First-principles data

| crystal | space group | case | method | remark | result |
|---|---|---|---|---|---|
| amorphous HfO2 surface with an OH density of 6.7 nm⁻² | - | reaction O-H* + HfI4 → O-HfI3* + HI, simulation cell cross-section 1.19 nm² | optB88-vdW//r²SCAN+rVV10 | not checked against measurements; one patch of a glass that a learned potential made | energy of the adsorbed products relative to the separated reactants -2.33 eV; net reaction energy with reactants and products at infinite separation -1.78 eV; reaction energy for desorption of the gaseous product 0.55 eV |
| a-InGaZnO4 | - | O atom (bonded to 2 In and 1 Zn; 2.81 Å from the defect) at an O vacancy holding one H (charge -1; as H on metal; the missing O was bonded to 1 In, 1 Ga and 2 Zn; nearest metals Ga at 1.7 Å, Zn at 2.0 Å, Zn at 2.4 Å, In at 3.1 Å and Ga at 3.2 Å) | r²SCAN | such values missed their lab check; a learned potential made the glass; it may ionize in a larger cell; metals trap two of the electrons, and in HSE06 such forms are almost never as stable as charge +1; the sign means little, as η is near 1 | ¹⁷O quadrupole coupling constant (C_Q) 5.35 MHz; asymmetry parameter of the nuclear quadrupole interaction 0.98 |
| N substituting for O in amorphous SiO2 sandwiched between Pt(111) electrodes | - | 1.3 Å from the outermost atomic plane of the electrode at interface 1, coordinated by 2 Pt and 1 Si, 9.9×10¹³ cm⁻² | HSE | one site in one model; run without spin; only its sign was checked against measurements | ΔΦB,n (> 0 when the effective work function increases) -0.15 eV |
| MnP-type NiSi | Pnma | geometry optimized at the r²SCAN level, axis convention b < a < c | HSE | - | average carrier speed at the Fermi level 9.52 ×10⁵ m/s |
| amorphous SiO2 with 4.1 OH per nm² | - | MoO2Cl2 adsorbed on a full inhibitor layer of 1,2,4-triazole (bound by triazole + OH* → C2H2N3* + H2O; 3.4 per nm²), less one molecule per cell,, 1.45 nm² cell, gas at 10 Pa | transition-state theory on ωB97M-V//r²SCAN+rVV10 | not checked against measurements; one patch of a glass that a learned potential made; the slab has a lower form; with estimated vibrations | log10(θ) at adsorption-desorption equilibrium for the intact molecule, 400 °C, reactions ignored -4.9 |
| the gas-phase dissociation AlMe(OAc)⁺ → Al(OAc)⁺ + CH3 | - | - | ωB97M-V//ωB97X-D3(BJ) | not checked against measurements | energy change on dissociation at 0 K 3.89 eV |
| S at the asymmetric grain boundary (Σ75, 52.2°, (3 -4 0)/(2 -11 10)) in face-centered cubic Cu | - | minimum-energy arrangement found, solute density 4.17 atoms nm⁻² | GGA-PBEsol | not checked against measurements; the solute changed the boundary's structure; a lower structure may exist | average segregation energy per solute atom (reference: most stable site in bulk Cu, negative if bound) -0.95 eV |
| La5B2N6 | C2/m | r2SCAN-relaxed structure, b < c < a | HSE06 + Boltzmann transport with a constant mean free path | the same calculation in r2SCAN missed its lab check; so anisotropic that a polycrystal's value can lie far from the mean | apparent carrier conc. n_Hall at 295 K (from magnitude of avg. RH) 0.244 ×10²² cm⁻³; μH(295 K) per nm of mean free path 3.70 cm2/V·s |
| 4H-SiC | P63mc | Pd_{Si} center, lattice site of multiplicity 2 and Wyckoff letter b, bonded to 4 C, bond lengths averaging 1.89 Å | r²SCAN | the spin is unsure | number of unpaired electrons per defect of charge +2 0.0; number of unpaired electrons per defect of charge +1 1; number of unpaired electrons per defect of charge 0 2; number of unpaired electrons per defect of charge -1 3; number of unpaired electrons per defect of charge -2 2; on-site magnetic moment of Pd in the +1 charge state, integrated over the PAW sphere 0.29 μ_B |
| amorphous In-Ga-Zn oxide (In:Ga:Zn = 5:1:6) | - | metal with a share of the trapped electrons at interstitial H (charge -1; with two electrons trapped on metals) | HSE06 ΔSCF on r²SCAN geometries | not checked against measurements; a learned potential made the glass; without the cell's charged background, about 0.2 eV higher per unit of positive charge; most sites may ionize in a larger cell; some sites aren't minima in HSE06; most sites include a lasting rearrangement of the glass; most sites are probably less stable than at charge +1 | avg. ΔBE(In 3d) (17 In sites, vs. mean In BE of the defect-free film) -0.42 eV; lowest In 3d binding energy shift among 17 In sites with respect to the In average in the defect-free film -0.72 eV; In 3d core-level shift (CLS) from the mean In 3d BE of the defect-free film, maximum across the 17 sites that are In -0.12 eV; In 3d ⟨ΔEb⟩ over the 9 sites with bonds to 3 O (zero at the mean In binding energy of the film without defects) -0.44 eV; In 3d ⟨ΔEb⟩ over the 8 sites with bonds to 4 O (zero at the mean In binding energy of the film without defects) -0.39 eV; avg. ΔBE(Zn 2p) (7 Zn sites, vs. mean Zn BE of the defect-free film) -0.12 eV |
| amorphous Ga-Zn oxide (Ga:Zn = 1:2) | - | O atom (bonded to 2 Ga and 2 Zn; to 1 Ga and 2 Zn without the defect; 3.59 Å from the defect) at an O vacancy (charge +2; the missing O was bonded to 4 Zn; nearest metals Zn at 2.1 Å, Zn at 2.4 Å, Zn at 2.5 Å, Zn at 2.9 Å and Ga at 3.0 Å) | r²SCAN | not checked against measurements; a learned potential made the glass; includes a lasting rearrangement of the glass; without the cell's charged background, about 0.2 eV higher per unit of positive charge; with the core hole its sign may differ | O 1s binding energy shift in the initial-state approximation, relative to the O mean in the pristine film 0.14 eV; ΔEB(O 1s, initial state) with respect to the same site in the defect-free cell 0.35 eV |
| surface reaction AlH(CH3)2Cl_ads → Al(CH3)2Cl_ads + H_ads on IrAl(110), Al/Ir termination | - | - | rev-vdW-DF2 | - | breaking Al-H bond distance at the TS 2.80 angstrom; magnitude of the imaginary frequency at the transition state in the rigid-slab approximation 342 cm⁻¹; net atomic Bader charges summed over the adsorbate in the transition state 0.13 e; zero-point energy contribution to the forward activation barrier -0.07 eV |
| gas-phase dissociation Fe(iPr-amd) → Fe + iPr-amd | - | iPr-amd: N,N'-diisopropylacetamidinato | ωB97M-V//ωB97X-D3(BJ) | not checked against measurements; a ground state's spin is unsure | bond dissociation energy at 0 K 2.63 eV |
| surface reaction Al(N(CH3)2)3Cl(ads) → Al(N(CH3)2)3(ads) + Cl(ads) on Al3Ta(110) with Al termination | - | - | harmonic transition-state theory on rev-vdW-DF2 | this method missed its lab check on barriers | log10 of the forward rate constant in s⁻¹ at 200 °C 6.3; log10 of the forward rate constant in s⁻¹ at 300 °C 7.6; log10 of the forward rate constant in s⁻¹ at 400 °C 8.5; log10 of the backward rate constant in site⁻¹ s⁻¹ at 300 °C and unit coverages 3.6 |
| molecular N2 interstitial defect in a-In2O3 | - | at a void-edge site hosting molecular N2 at q = 0, neither N coordinated to a metal, EF = EC, N2 gas reference | HSE | a learned potential made the glass; not checked against measurements; without dispersion; one site in one model | energy required to form the defect in charge state 0 1.65 eV |
| amorphous TiO2 with 4.1 OH per nm² | - | reaction MoCl5 → MoCl4* + Cl* at a full inhibitor layer of acetylacetone (enol) (bound by Hacac + OH* → C5H7O2* + H2O; 2.0 per nm²), 1.46 nm² cell | rev-vdW-DF2//r²SCAN+rVV10 | not checked against measurements; from a constrained structure, not a true saddle; one patch of a glass that a learned potential made; the top may be a constrained point on the way into the layer | transition-state energy relative to the separated reactants -0.62 eV; inhibitor-induced shift in transition-state energy (inhibited minus uninhibited surface, each at its best site) 0.49 eV |
| Nb3S4 | P63/m | r2SCAN structure | HSE06 + Boltzmann transport with a constant mean free path | the same calculation in r2SCAN missed its lab check; the mean Hall coefficient's sign depends on the scattering that is assumed; so anisotropic that a polycrystal's value can lie far from the mean | normal Hall coefficient at 295 K (low field along a, negative for n-type conduction) 0.967 ×10⁻¹⁰ m³/C; low-field ordinary RH (295 K, H ∥ c) 20.5 ×10⁻¹⁰ m³/C; ordinary RH at 295 K (low-field limit, directional average, negative if electron-like) 7.47 ×10⁻¹⁰ m³/C |
| initially bare Au(100), after adsorbing 11.9 Br per nm² | - | reaction HBr(g) → Br(surface) + 1/2 H2(g), 1.34 nm² cell | r²SCAN+rVV10 | this method missed its lab check; a rebuilt layer, which a real surface needn't reach | mean differential reaction energy over the range from zero to this coverage -0.39 eV |
| atomic C adlayer on Mo(111) | - | cell cross-section 1.2 nm^2 | optB88-vdW//rev-vdW-DF2 | the surface itself rearranges | average formation energy per adsorbate with respect to CH4 and H2 gases, 5.8 adsorbates/nm² 1.01 eV; average formation energy per adsorbate with respect to CH4 and H2 gases, 7.5 adsorbates/nm² 0.98 eV; average formation energy per adsorbate with respect to CH4 and H2 gases, 8.3 adsorbates/nm² 1.03 eV |
| surface reaction CH3C(CH3)NC(CH3)N_ads → CH3C(CH2)NC(CH3)N_ads + H_ads on NiAl(110), Al/Ni termination | - | - | r²SCAN+rVV10//rev-vdW-DF2 | the same calculation in rev-vdW-DF2 missed its lab check | forward barrier Ea,fwd, referenced to the adsorbed reactant 0.74 eV |
| amorphous In-Ga-Zn-O (In:Ga:Zn = 1:2:1) | - | Ga atom (neighbours O at 1.79, 1.80 and 1.86 Å; nearest metal Ga at 3.03 Å; 2.61 Å from the defect) at an O vacancy holding one H (charge 0; as H on metal; the missing O was bonded to 1 In and 2 Ga; nearest metals Ga at 1.9 Å, In at 2.1 Å, Ga at 2.6 Å, Zn at 2.7 Å and In at 3.3 Å) | r²SCAN | a learned potential made the glass; this form is never the stable one in HSE06 | Ns↑ − Ns↓ in the atom's PAW sphere 0.032 electrons; p component of the local spin magnetization in the PAW sphere 0.057 electrons; d-projected spin population within the atomic PAW sphere 0.013 electrons |
| CH3NC* → CH2NC* + H* step on the Si-terminated RhSi(011) slab (MnP prototype, axes b < a < c) | - | - | rev-vdW-DF2 | - | breaking C-H bond distance at the TS 1.77 angstrom; magnitude of the imaginary frequency at the transition state in the rigid-slab approximation 508 cm⁻¹; net atomic Bader charges summed over the adsorbate in the transition state -0.57 e; zero-point energy contribution to the forward activation barrier -0.16 eV |
| TiN(111) with a mixed O/OH termination (O:OH = 2:1) filling all sites of the next N layer | - | surface N atom (bonded to 6 Ti; 2.3 Å below the surface's top heavy atom; one of 12 alike) | r²SCAN ΔSCF on r²SCAN+rVV10 geometries | its lab check passed, but had no case like this; an idealized termination | binding energy Eb of the nitrogen 1s level with respect to the Fermi energy after calibration to one experimental line 397.35 eV; ΔBE(N 1s) vs. the substrate peak 0.13 eV; initial-state part of BE(N 1s) − BE(substrate N 1s) 0.08 eV; relaxation contribution to the N 1s chemical shift with respect to the substrate peak 0.05 eV |
| Er-doped tetragonal (P42/nmc) Hf0.5Zr0.5O2 with Er on 6.25% of cation sites and compensating vacancies on 1.56% of O sites | - | in-plane lattice fixed to the polar phase's (111) plane at 0% biaxial strain, most stable orientation of this phase, one Hf15Zr15Er2O63 special quasirandom structure | HSE06 on r²SCAN+rVV10 geometries | not checked against measurements; 4f levels left out | computed VBM–CBM gap (counting any defect levels) 5.8 eV |
| Rh | Fm-3m | relaxed [111] tensile loading at a fixed hydrostatic pressure of 8 GPa, with the pressurized crystal as the stress and strain reference | r²SCAN | run without spin, though a magnetic state lies lower at the highest stress; past the first instability in r2SCAN | lateral strain ε_lat normal to the plane containing the load axis and [1-10] at 10% longitudinal tensile strain -1.7 %; lateral strain ε_lat normal to the plane containing the load axis and [1-10] at 12.5% longitudinal tensile strain -2.0 %; lateral strain ε_lat normal to the plane containing the load axis and [1-10] at 15% longitudinal tensile strain -2.4 %; lateral strain ε_lat normal to the plane containing the load axis and [1-10] at 17.5% longitudinal tensile strain -2.7 %; lateral strain ε_lat normal to the plane containing the load axis and [1-10] at 20% longitudinal tensile strain -2.9 %; lateral strain ε_lat normal to the plane containing the load axis and [1-10] at 22.5% longitudinal tensile strain -3.2 % |
| bare silicon (001) surface with a 2×1 reconstruction | - | band of the rock of SiH2 bonded to two Si (mixed with the wag of H bonded to two Si; motion of the slab's own bonds; one mode per cell) at the reacting site after the step Si2H6(g) → Si2H5* + H* (at the two atoms of one dimer (bare Si and bare Si)), supercell cross-section 2.4 nm² | r²SCAN+rVV10 | the product may have lower forms | share of the assigned vibration in the band 26 % |
| PtSe2 on GaSe (antiparallel heterobilayer, AbbA BaC stacking) | - | atomic planes listed from the bottom, A/B/C for anions, layers strained to share one in-plane unit cell | optB86b-vdW | not checked against measurements; sensitive to the choice of valence shells | perpendicular distance between facing atomic planes of neighbouring layers 3.138 angstrom |
| amorphous In-Zn oxide (In:Zn = 5:1) | - | In atom (bonded to 5 O; 3.57 Å from the defect) at interstitial H (charge +1; as a hydroxyl; nearest metals In at 2.4 Å, In at 2.5 Å, In at 2.6 Å, In at 2.8 Å and In at 3.3 Å) | HSE06 on r²SCAN geometries | such values missed their lab check, which had only other elements; a learned potential made the glass | ¹¹⁵In C_Q 274 MHz |
| amorphous In-Ga-Zn-O (In:Ga:Zn = 2:1:2) | - | O atom (neighbours Ga at 1.97 Å (which has 3 O), Zn at 2.01 Å (4 O), In at 2.15 Å (4 O), In at 2.32 Å (6 O); 2.5 Å from the defect) at an O vacancy (charge 0; the missing O was bonded to 1 In, 1 Ga and 1 Zn; nearest metals Ga at 1.5 Å, Zn at 1.6 Å, In at 2.2 Å, Zn at 3.3 Å and Zn at 3.4 Å) | r²SCAN | not checked against measurements; a learned potential made the glass; with the core hole its sign may differ | O 1s binding energy shift in the initial-state approximation, relative to the O mean in the pristine film 0.36 eV; ΔEB(O 1s, initial state) with respect to the same site in the defect-free cell 0.27 eV |
| gaseous Ti(NEtMe)2⁻ | - | doublet, anion of: bis(ethylmethylamido)titanium | ωB97X-D3(BJ) | - | q_Hirshfeld(Ti) -0.15 e; Hirshfeld charge on each ethylmethylamido ligand -0.42 e; Hirshfeld spin population on the Ti atom 1.08; Hirshfeld spin population on each ethylmethylamido ligand -0.04 |
| pseudomorphic Ag/TiN(111) with a clean, Ti-terminated substrate | - | - | r²SCAN+rVV10 | this method missed its lab check on wetting; the slab's magnetism may be an artefact | formation energy per atom of monolayer 1 relative to the unstrained bulk metal (negative = wetting) -0.50 eV; ΔE per atom for adding monolayer 2 from unstrained bulk metal -0.04 eV; ΔE per atom for adding monolayer 3 from unstrained bulk metal 0.06 eV; change in surface energy on adding the first monolayer, relative to the bulk metal -1.04 J/m2; mean adatom binding energy in the first ML, gas-phase atom reference (positive = bound) 3.67 eV |
| intermediate species in the vapor-phase ligand exchange of NiCl2 with AlH3 producing NiHCl and AlH2Cl | - | triplet spin state, new bonds formed and old bonds not yet broken | ωB97X-D3(BJ) | - | separation of the aluminum and chlorine atoms between which the reaction forms a bond 2.18 angstrom; Al–Cl Mayer BO (bond made in the reaction) 0.88 |